First-principles data

Al3P2As (Pmm2) (+3.6% shear, axes [001] and [100]) was studied in DFT-PBEsol, where its average electron effective mass equals 0.30 m_0.